Simulation summary

B2 AlIr, cell and coordinates from the r²SCAN meta-GGA / r2SCAN + Boltzmann transport with a constant mean free path (remark: this method missed its lab check; the mean Hall coefficient's sign depends on the scattering that is assumed) / ordinary Hall coefficient R0 in the weak-field limit at 295 K (negative for electron-like carriers) -3.69 ×10⁻¹⁰ m³/C
C at the Σ5 (310)[001] symmetric tilt grain boundary in bcc W, one solute atom per 0.79 nm² / GGA-PBEsol (remark: the same calculation in r2SCAN missed its lab check) / energy change on moving the solute from an interstitial site in bulk W to the most stable segregation site -2.89 eV
amorphous HfO2 with 6.7 OH per nm², reaction O-[C6H11]* + HfCp(NMe2)3 → O-Hf(C5H5)(NMe2)2* + [C6H11]NMe2 (HfCp(NMe2)3 = (cyclopentadienyl)tris(dimethylamido)hafnium) at a full inhibitor layer of 3-hexyne (bound by hexyne + H* → C6H11*; 2.5 per nm²), 1.19 nm² cell / r2SCAN+rVV10 (remark: not checked against measurements; one patch of a glass that a learned potential made) / reaction energy from the separated reactants to the adsorbed products -0.75 eV
amorphous In-Ga-Zn oxide (In:Ga:Zn = 2:1:2), Zn atom (with a share of the trapped electrons; neighbours O at 1.99, 2.06 and 2.14 Å; nearest metal Zn at 2.50 Å; 1.78 Å from the defect) at an O vacancy (charge 0; the missing O was bonded to 1 In, 1 Ga and 2 Zn; nearest metals Zn at 1.6 Å, Ga at 1.8 Å, Zn at 1.8 Å, In at 2.9 Å and Zn at 3.4 Å) / HSE06 ΔSCF on r2SCAN geometries (remark: not checked against measurements; a learned potential made the glass) / zinc 2p core-level binding energy minus its mean value in the film without defects 0.00 eV
aqueous cleavage of the Si-O bond of Si(CH3)-O at a corner of the cage Si4O6, whose other corners bear H (a cluster model of a low-k organosilicate) by HF with H3O⁺, associative mechanism, 3 additional explicit waters, preformed etchant complex at 1 mol/L / ωB97M-V/C-PCM//B3LYP-D4 (remark: this method missed its lab check; the change with temperature is unreliable) / log10 of the pseudo-first-order Eyring rate constant per bond in s⁻¹ at 80 °C and 1 mol/L preassociated etchant -2.5
WCl2⁺ formation from gas-phase WSCl2 (e⁻ + WSCl2 → WCl2⁺ + S + 2e⁻) / r2SCAN-D4//ωB97X-D3(BJ) (remark: not checked against measurements; a ground state's spin is unsure) / Eth (thermochemical, 0 K) 13.65 eV
one Cd atom on free-standing graphene with a divacancy whose 4 rim atoms are replaced by O, at the transition state for passing through / r2SCAN+rVV10 (remark: the spin state depends on the k-mesh) / Hirshfeld-partitioned spin magnetization on Cd 0.20 μB / total spin moment of the cell 1.01 μB
Cu (space group Fm-3m), cleavage through a sheet of Ga on Cu sites in the (111) plane, 4.52 Ga per nm² or 1 per 4 primitive cells of the plane, neutral cell, cut between atomic planes 2.06 Å apart / r²SCAN (remark: not checked against measurements) / relaxed work of separation W_sep (both surfaces combined) 2.74 J/m²
vacuum-separated ZrO2 (101) slab containing 5 cation planes and constructed from the tetragonal structure (space group P42/nmc), indices based on a 3.6 × 3.6 × 5.2 Å unit cell, +1.5% in-plane biaxial strain, no adsorbates / r2SCAN+rVV10 (remark: not checked against measurements; it may have no barrier to the lower form; only metastable) / layer-averaged cation Bader charge (cation layer 1 from the surface, mean of top and bottom) 2.65 e / layer-averaged cation Bader charge (cation layer 2 from the surface, mean of top and bottom) 2.69 e / layer-averaged cation Bader charge (cation layer 3 from the surface, mean of top and bottom) 2.69 e
aqueous cleavage of the Si-Si bond of SiH(NH2)2-SiH3 (a cluster model of silicon-rich nitride) by HF2⁻, explicit solvation by 3 further H2O, 1 mol dm⁻³ etchant, by an associative mechanism / PBE0-D3(BJ)/SMD//B3LYP-D4 (remark: this method missed its lab check) / Gibbs free energy of the reactant complex relative to the separated reactants at 25 °C 27.5 kJ mol⁻¹ / ΔG of the first intermediate (adduct) vs. separated reactants at 25 °C -28.6 kJ mol⁻¹ / Gibbs free energy of TS2 (Si–F bond formation) relative to the separated reactants at 25 °C 36.6 kJ mol⁻¹ / free energy of intermediate 2 (an adduct) with respect to the isolated reactants at 25 °C 0.5 kJ mol⁻¹ / Gibbs energy of the third transition state relative to the separated reactants (Si-Si breaks, 25 °C) 28.4 kJ/mol / Gibbs free energy change ΔG from the free reactants to the 3rd intermediate (bond broken, central atom bearing a new group) at 25 °C -18.6 kJ mol⁻¹
gas-phase reaction ZrCp2(NH2)2 → ZrCp2(NH2) + NH2 / a collision-limit estimate on CCSD(T)//PBE0-D3(BJ) (remark: not checked against measurements) / log10 of an upper bound on the high-pressure rate constant in s⁻¹ at 200 °C -18.7 / log10 of an upper bound on the high-pressure rate constant in s⁻¹ at 300 °C -12.4 / log10 of an upper bound on the high-pressure rate constant in s⁻¹ at 400 °C -7.9
a-InGaZnO (In:Ga:Zn = 1:3:6), O atom (bonded to 1 In, 1 Ga and 1 Zn; 2.43 Å from the defect) at interstitial H (charge -1; as a hydroxyl; nearest metals Zn at 2.5 Å, Ga at 2.5 Å, In at 2.6 Å, Zn at 2.6 Å and Zn at 2.9 Å) / r²SCAN (remark: not checked against measurements; a learned potential made the glass; metals trap two of the electrons, and in HSE06 such forms are almost never as stable as charge +1; includes a lasting rearrangement of the glass; without the cell's charged background, about 0.2 eV higher per unit of positive charge; with the core hole its sign may differ) / O 1s binding energy shift in the initial-state approximation, relative to the O mean in the pristine film -0.17 eV / defect-induced initial-state shift in the O 1s binding energy of the same atom -0.39 eV
beta-trisilicon tetranitride (space group P63/m), substitutional P impurity at the Si site complexed with a N monovacancy, charge -3, spin 1/2, on the N site with 3 Si at a mean 1.74 Å, about Cs symmetry, nucleus: N with 2 Si at 1.62 to 1.63 Å, 2.51 Å from the atom with the most spin, mean of 2 alike / HSE (remark: its atoms moved far from the named sites) / ¹⁴N isotropic hyperfine coupling constant 9.02 MHz / axial part b of the ¹⁴N hyperfine interaction (A∥ = a_iso + 2b) 1.88 MHz / ¹⁴N nuclear quadrupole coupling constant 1.01 MHz / ηQ 0.70 / net spin within the atom's Voronoi cell 0.037 electrons / atomic s spin population ρs (PAW sphere) 0.003 electrons
wurtzite AlN doped with 33.3% In on the cation sites, (0001) film, εxx = εyy = -1%, single SQS cell (Al32In16N48) / r2SCAN+rVV10 (remark: this method missed its lab check) / electronic dielectric constant in the basal plane 4.97 / ion-clamped dielectric constant parallel to c 5.23
amorphous indium-zinc oxide (1:1 In:Zn), In atom (bonded to 6 O; 3.06 Å from the defect) at interstitial H (charge -1; as H on metal; nearest metals Zn at 1.7 Å, In at 1.8 Å, In at 3.1 Å, Zn at 3.1 Å and In at 3.3 Å) / HSE06 on r2SCAN geometries (remark: such values missed their lab check, which had only other elements; a learned potential made the glass; usually not the lowest form at this charge; includes a lasting rearrangement of the glass) / quadrupole coupling constant C_Q of ¹¹⁵In 197 MHz
single Co atom on suspended monolayer h-BN with a B monovacancy, 4% biaxial tension applied, as adsorbed / r2SCAN+rVV10 / Bader charge on the Co atom 1.30 e / Hirshfeld-partitioned spin magnetization on Co 2.82 μB / total spin moment of the cell 4 μB / r_min(Co–N) 1.77 angstrom